{"formula": "CsHoCdTe3", "sg": "Cmcm, no. 63", "xc": "r²SCAN+rVV10", "shear modulus G [GPa]": 15, "modulus of elasticity [GPa]": 37}
{"formula": "Sc5Ge4", "sg": "Cmce", "xc": "r2SCAN meta-GGA", "shear modulus G [GPa]": 40, "modulus of elasticity [GPa]": 104}